DFT results

Compound; Symmetry; Theory; Density of electronic states at ε_F [per eV per atom]
Sr3Pt7Si2; R-3m, No. 166; DFT-r2SCAN; 0.33
Cr9Ru4; R-3m; DFT-r2SCAN; 1.00
Y3InSe2; Immm, No. 71; r2SCAN+rVV10; 0.20
SrLaBi; I4/mmm, No. 139; r2SCAN+rVV10; 0.67
Ba2UMg2As4; C2/m, No. 12; r2SCAN+rVV10; 0.21
NiPdNbTe3; P21/m, No. 11; r2SCAN+rVV10; 0.44
In4AlS6; Cc, No. 9; r2SCAN+rVV10; 0.15
ZrRhSi; P21/m, No. 11; DFT-r2SCAN; 0.57
La2Pt2Si; Immm, No. 71; DFT-r2SCAN; 0.45
Co5CuAl6; Cmmm, No. 65; DFT-r2SCAN; 0.30
NiCoSe4; P2/m, No. 10; r2SCAN+rVV10; 0.33
MgRh6Zn; C2/m, No. 12; DFT-r2SCAN; 0.65
NiAuGa; Cmcm; DFT-r2SCAN; 0.40
WC-type zirconium monosulfide; -; DFT-r2SCAN; 0.071
MgIn2Sn; P4/mmm, No. 123; DFT-r2SCAN; 0.45
Mg2Ag7Sn2; C2/m, No. 12; DFT-r2SCAN; 0.26